Computed values

Si dangling bond (three O back bonds) near the SiO₂/Si(001) interface (model 4), 3.3 Å into the amorphous SiO2 from interface 1, total charge +1, reaction: Si-H + H on an anion → bare Si + H2 | r2SCAN + harmonic transition-state theory (remark: one path at one site in one model; only H's modes are counted, with one too many at the saddle; no tunnelling; the same calculation in HSE06 missed its lab check) | k_H/k_D for the forward reaction at 125 °C: 2.7 | k_H/k_D for the forward reaction at 400 °C: 1.6 | ratio of reverse rate constants for H and D, k_r(H)/k_r(D), at 125 °C: 1.5 | ratio of reverse rate constants for H and D, k_r(H)/k_r(D), at 400 °C: 1.3
bare rutile TiO2(110), reaction N2H4 → NHNH2* + H* (dissociative adsorption), 1.15 nm² cell | r2SCAN+rVV10 (remark: sensitive to the slab's thickness) | TS distance between the H and O atoms that become bonded: 1.13 angstrom | TS distance between the N and Ti atoms that become bonded: 2.12 angstrom | transition-state interatomic distance of the H–N bond broken in the reaction: 1.43 angstrom | lower bound on the imaginary frequency of the transition state: 570 cm⁻¹
GaN, Mg substitutional on Ga paired with a Ga vacancy, total magnetic moment 3 μB for q = -1 and 2 μB for q = -2 | r2SCAN meta-GGA (remark: the spin is unsure; the pair isn't bound at some charges; such values missed their lab check) | PL FWHM (0 K, electron capture, initial charge -1): 0.34 eV | photoluminescence linewidth at 0 K for recombination of a valence-band hole with the defect in charge state -2: 0.33 eV
W(110)/a-SiO₂/W(110) (+1.8 O/nm²), O atom (bonded to 1 Si at 1.64 Å and 2 W at 2.05 to 2.24 Å; 2.1 Å from the defect's centre; 1.3 Å outside the electrode's outer plane) at a W vacancy (in the electrode's outer plane) in a stack | PBEsol ΔSCF on r2SCAN geometries (remark: atoms' shifts narrowly missed their lab check; one small model of the interface; the stack has a lower, rebuilt form; the oxide's binding energies are probably too high) | O 1s BE (vs. E_F, calibrated to one measured line): 531.75 eV
bare C54-TiSi2(001), surface Ti atom (bonded to H and 8 Si, and to C and Zn of the adsorbate; 0.1 Å above the adsorbate-free surface's top heavy atom; one of 2 alike) beside intact adsorbed ZnMe2, coverage 0.64 per nm² | PBEsol ΔSCF on r2SCAN+rVV10 geometries (remark: its lab check passed, but had no case like this; the thin slab distorts; the surface is metastable, as it has a lower form; its calibration, in a metal, may not carry over) | Ti 2p3/2 binding energy (referenced to the Fermi level, calibrated to one measured line): 454.04 eV
bare, unpassivated (1̄11) surface of the monoclinic polymorph of HfO₂, N atom (in C6H4N3; bonded to C and N, and to Hf of the surface) of reacted benzotriazole (split into C6H4N3 (on Hf) and H (on O)), coverage 0.76 × 10¹⁴ cm⁻² | HSE06 ΔSCF on r2SCAN+rVV10 geometries (remark: its lab check passed, but had no case like this; other products may be lower) | N 1s binding energy (referenced to the vacuum level of the adsorbate-free surface, calibrated to one measured line): 404.50 eV
gas-phase reaction Ru(acac)2(CO) + SiH3OH → RuH(OSiH3)(acac)2(CO), second reactant: a molecular model of a lone silanol, in its smallest model; surface modeled: silica; acac: acetylacetonate | transition-state theory with Eckart tunneling on ωB97M-V//ωB97X-D3(BJ) (remark: not checked against measurements) | log10 of the ratio of reaction rate to collision rate at 100 °C in the high-pressure limit: -23.3 | log10 of the ratio of reaction rate to collision rate at 200 °C in the high-pressure limit: -19.6 | log10 of the ratio of reaction rate to collision rate at 300 °C in the high-pressure limit: -17.3 | log10 of the ratio of reaction rate to collision rate at 400 °C in the high-pressure limit: -15.6
amorphous gallium-zinc oxide (1:5 Ga:Zn), O atom (bonded to 1 Ga and 2 Zn; 3.43 Å from the defect) at interstitial H (charge +1; as a hydroxyl; nearest metals Zn at 2.5 Å, Zn at 2.6 Å, Zn at 2.6 Å, Zn at 2.7 Å and Zn at 2.7 Å) | HSE06 on r2SCAN geometries (remark: such values missed their lab check; a learned potential made the glass; includes a lasting rearrangement of the glass) | ¹⁷O quadrupolar coupling constant C_Q: 2.60 MHz
CN adlayer on the Rh(100) surface, supercell area of 1.16 nm² | r2SCAN+rVV10//rev-vdW-DF2 (remark: lies above a mixture of thinner and denser layers in rev-vdW-DF2) | average formation energy ΔE_form per adsorbed species at 7.7 adsorbates/nm², with gaseous CH₄, NH₃ and H₂ as references: 2.09 eV | average formation energy ΔE_form per adsorbed species at 11.2 adsorbates/nm², with gaseous CH₄, NH₃ and H₂ as references: 2.86 eV | average formation energy ΔE_form per adsorbed species at 12.0 adsorbates/nm², with gaseous CH₄, NH₃ and H₂ as references: 3.06 eV
slab of Pca2_1 Hf₀.₅Zr₀.₅O₂(111) in contact on both sides with the (111) surface of short-circuited iridium electrodes, 6 cation planes thick, ordered alloy, fcc Ir strained to fit the film, abrupt single-domain model, polarization counted from cubic fluorite, with 1/2 H added for each outermost cation at its top interface | PBEsol with a finer k-mesh on r2SCAN+rVV10 geometries (remark: not checked against measurements) | net energy change on reversing the polarization from down to up: 0.02 J m⁻²
a free-standing (100) film of 6 cation layers cut from polar orthorhombic (Pca21) ZrO2, polar axis c, 1×2 cell, bare, doped with 1 Ba for Zr and 1 O vacancy per 51 Å² cell, dopants in the second cation layer | one-shot HSE06 on r2SCAN+rVV10 orbitals and geometries (remark: not checked against measurements; includes a lasting rearrangement of the host) | solution energy per barium atom from rock-salt BaO, releasing monoclinic ZrO₂: 0.671 eV per Ba
rhombohedral LaAlO₃ (R3̄c, #167), interstitial Fe diffusion, path: the lowest for long-range travel along one line, charge +3 | HSE06 hybrid DFT (remark: rough, as the host's stress is far from linear; a rival form or path lies close; the supercell may bias an open shell's anisotropy; not checked against measurements) | lowest principal component of the activation elastic dipole tensor, transition state minus the orientation average of the ground state (positive if the crystal expands): -5.7 eV | second-largest eigenvalue of the migration dipole tensor P_sad − ⟨P_gs⟩, ground state averaged over its orientations, positive sign for dilation: -2.1 eV | maximum eigenvalue of the elastic dipole difference P_saddle − ⟨P_gs⟩, with ⟨ ⟩ the average over orientations (positive = expansive): 28.4 eV
bare Co(0001), surface Co atom (bonded to 9 Co, and to Cl of the adsorbate; 0.1 Å above the adsorbate-free surface's top heavy atom; one of 5 alike) beside the adsorbed product of the step TiCl4 → TiCl3* + Cl*, coverage 1.19 per nm² | RPBE ΔSCF on r2SCAN+rVV10 geometries (remark: its lab check passed, but had no case like this; the product may have lower forms; about the mean of a spin-split line) | Co 2p3/2 chemical shift referenced to the substrate's own Co 2p3/2 line: -0.21 eV
β-Si₃N₄(0001), surface coverage 6.0 NH₂ nm⁻² and 6.0 NH nm⁻², reaction N-H* + MnCp2 → N-Mn(C5H5)* + CpH (first ligand exchange), 1.50 nm² supercell | r2SCAN+rVV10 | ZPE shift of the forward reaction barrier, from the adsorbed state: -0.14 eV | zero-point energy correction to the transition-state energy relative to the separated reactants: -0.11 eV | ZPE(separated products) − ZPE(separated reactants): -0.04 eV
a-InGaZnO₄ cooled at a rate of 3 × 10¹² K/s, O atom (bonded to 1 In and 2 Ga; 2.60 Å from the defect) at an O vacancy with one H 2.3 Å away (charge -1; as H on metal; the missing O was bonded to 2 In and 1 Ga; the metals nearest to the vacant site are Ga at 1.4 Å, In at 1.8 Å, In at 2.2 Å, Ga at 3.3 Å and Zn at 3.5 Å) | HSE06 on r2SCAN geometries (remark: such values missed their lab check; a learned potential made the glass; metals trap two of the electrons, and in HSE06 such forms are almost never as stable as charge +1) | ¹⁷O quadrupolar coupling constant C_Q: 4.56 MHz
H at an interstitial site in amorphous In-Hf oxide (In:Hf = 5:1 at. ratio), site-averaged, Fermi level at the conduction band minimum (n-type limit), ½H₂ reference | HISS (remark: a learned potential made the glass; not checked against measurements) | E^f (q = +1): -0.37 eV | E_f (q = -1, hydride only at q = -1): 0.72 eV
amorphous gallium-zinc oxide (5:1 Ga:Zn), interstitial H (charge 0; as H on metal; nearest metals Zn at 1.9 Å, Ga at 2.2 Å, Ga at 2.8 Å, Ga at 2.9 Å and Ga at 3.0 Å) | HSE06 hybrid DFT (remark: not checked against measurements; a learned potential made the glass) | energy relative to the mean of the two neighbouring charge states, positive if this form is never stable, counting only the hydride at -1: 2.30 eV
Ge, N-vacancy complex, at the measured lattice, charge -2, spin 1/2, about Cs symmetry, nucleus: Ge with 4 Ge at 2.46 to 2.50 Å, 4.44 Å from the atom with the most spin, mean of 2 alike | HSE06 hybrid DFT (remark: probably depends on the cell's size; sensitive to the k-mesh; the isotropic part lacks core polarization) | isotropic ⁷³Ge hyperfine constant: -7.75 MHz | anisotropic ⁷³Ge hyperfine coupling constant b (A∥ = a + 2b): -0.86 MHz
alpha-Al2O3 (R-3c), Mg on Al's site next to Si on Al's site, charge +1, spin 1/2, about C1 symmetry, nucleus: Si with 6 O at 1.76 to 1.89 Å, part of the defect, 5.56 Å from the atom with the most spin | PBEsol on HSE06 geometries (remark: the isotropic part lacks core polarization) | isotropic hyperfine constant a(²⁹Si): 0.12 MHz | anisotropic HF interaction constant b for ²⁹Si (defined by A∥ = a + 2b): -0.06 MHz
Zn₂SnO₄ (P₄₁₂₂) doped to 3.1×10²¹ cm⁻³ with Mo on the Zn sublattice (12.5% of sites), ordered array of neutral impurities, 6 nearest-neighbor O, pure host's r2SCAN lattice, spin-orbit coupling neglected | LAK on r2SCAN geometries (remark: not checked against measurements) | mag. moment/dopant: 3 μB | local magnetic moment of Mo: 2.52 μB | magnetic moment on the nearest neighbors of Mo: 0.16 μB
Ti₃AlC(001)/a-HfO₂/Ti₃AlC(001) stack, O atom (bonded to 4 Hf at 2.03 to 2.46 Å; 3.2 Å from the defect's centre; 4.5 Å into the amorphous HfO2 from the electrode's outer plane) at Cl on O's site (1.9 Å into the amorphous HfO2 from the electrode's outer plane) in a stack | r2SCAN meta-GGA (remark: one small model of the interface; the stack's own moments are left out) | ground-state Bader charge of O: -1.34 e | electron gain on the core-hole atom in bands within about 1 eV of the Fermi level: 0.00
SiH₂I₂* → SiHI₂* + H* step on Co/Si-terminated CoSi(100) carrying 2.6 preadsorbed acetylacetonate (acac) ligands per nm², 1.56 nm² cell, acac: acetylacetonate | optB88-vdW//rev-vdW-DF2 (remark: the same calculation in rev-vdW-DF2 missed its lab check on clean surfaces' barriers; the clean surface's cell may differ in width; the clean surface's value is doubtful) | change in apparent activation energy relative to the clean surface, both measured from the gas phase: 0.77 eV
amorphous gallium-zinc oxide (2:1 Ga:Zn), O atom (bonded to 1 Ga and 2 Zn; 3.18 Å from the defect) at an O vacancy holding two H (charge +2; as one H on metal and a hydroxyl; the missing O was bonded to 2 Ga and 1 Zn; nearest metals Zn at 1.7 Å, Ga at 1.8 Å, Ga at 3.1 Å, Ga at 3.3 Å and Ga at 3.3 Å) | r2SCAN meta-GGA (remark: not checked against measurements; a learned potential made the glass; includes a lasting rearrangement of the glass; without the cell's charged background, about 0.2 eV higher per unit of positive charge; with the core hole its sign may differ) | O 1s BE shift (initial state only) vs. mean O BE of the defect-free film: -0.62 eV | defect-induced initial-state shift in the O 1s binding energy of the same atom: 0.02 eV
diffusion of the pair of substitutional Nb and a vacancy on Al sites along the Σ5 (210)[001] symmetric tilt grain boundary in L12 Al3Sc | RPBE (remark: not checked against measurements) | E_segr vs the same defect in bulk Al₃Sc (<0 = bound): -1.11 eV
oxidation of the Ge–Ge bond in the germanium cluster model Ge(OH)₂F–GeH₃ by peracetic acid in aqueous solution, with 3 extra water molecules treated explicitly, 1 mol L⁻¹ etchant, oxidation via a multistep mechanism | ωB97M-V/SMD//B3LYP-D4 (remark: this method missed its lab check; the change with temperature is unreliable; probably too high, as this functional overestimates saddles with a long O-O bond; ωB97M-V's barriers for Ge and SiGe are far above those from measured etch rates) | Gibbs free energy of activation ΔG‡ at 80 °C for the greatest climb from the reactants or any previously reached minimum: 119.5 kJ/mol | log10 of the pseudo-first-order Eyring rate constant per bond in s⁻¹ at 80 °C and 1 mol/L etchant: -4.8
the reaction CHCCHCC* → CHCC* + CHC* on Al/Co-terminated CoAl(110) precovered with 6.6 O per nm², 0.91 nm² cell | r2SCAN+rVV10//rev-vdW-DF2 (remark: the same calculation in rev-vdW-DF2 missed its lab check on clean surfaces' barriers; the energy of spin polarization is rev-vdW-DF2's; the layer rearranges into a higher form than its reference, and a lower one may exist; the barrier may be far too high, as the top wasn't joined to the reactant; no saddle, as the path falls straight to the products; the slab's lower magnetic state isn't used) | energy of the highest point on the proposed reaction path with respect to the isolated adsorbed products: 2.03 eV
amorphous In-Ga oxide (In:Ga = 2:1), O atom (bonded to 3 In at 2.07 to 2.14 Å), defect-free, quenched sample 5 | r2SCAN with semicore states (remark: such values missed their lab check; a learned potential made the glass) | ¹⁷O quadrupolar coupling constant C_Q: 5.43 MHz
bare (111)-oriented palladium surface, C atom (in C2H6Al; bonded to 3 H and Al) of the adsorbed product of the step AlMe3 → AlMe2* + Me*, coverage 0.95 × 10¹⁴ cm⁻² | r2SCAN ΔSCF on r2SCAN+rVV10 geometries (remark: not checked against measurements; the product may have lower forms) | ΔBE(C 1s) vs. C bonded to 3 H and Al in AlMe3(g) (adsorbate-free surface work function added): -0.90 eV | initial-state part of the C 1s shift (relative to C bonded to 3 H and Al in gaseous AlMe3, after adding the adsorbate-free surface's work function): 1.12 eV | final-state (screening) part of the C 1s shift (relative to C bonded to 3 H and Al in gaseous AlMe3, after adding the adsorbate-free surface's work function): -2.02 eV
first intermediate in the aqueous cleavage of the Si-O bond of Si(CF3)(OH)2-OSiH3 (a cluster model of a low-k film or a silane's monolayer) by HF, 3 further explicit waters, etchant at 1 mol/L, associative path; at this point: adduct | B3LYP-D4/C-PCM | Si(central)–O(leaving) bond length: 1.658 angstrom | length of the new Si-F bond: 1.741 angstrom | ∠(new bond, bond to LG): 91 degrees
gas-phase dissociative electron attachment e⁻ + AsMe2(SiMe3) → AsMe(SiMe3)⁻ + CH3 | CCSD(T)//ωB97X-D3(BJ) (remark: not checked against measurements) | thermochemical reaction threshold ΔE(0 K): 1.30 eV
OH-terminated α-cristobalite SiO₂(101) with 4.9 single Si-OH groups per nm², band of the Si-O stretch of O bonded to Mo and Si (mixed with the Mo-O stretch of O bonded to Mo and Si; one mode per cell) at the reacting site after the step O-MoCl4* + H2O → O-MoCl3(OH)* + HCl (earlier: MoCl5 binds at O-H and loses Cl as HCl), 1.6 nm² surface cell | DFT (PBEsol) (remark: not checked against measurements; the product may have lower forms) | I_IR per cell (E ⊥ surface): 340 km/mol
ZrC (Fm3̄m, #225), Nb substitutional on Zr | r2SCAN meta-GGA (remark: not checked against measurements) | solution energy of Nb relative to bulk Nb and bulk Zr: 0.49 eV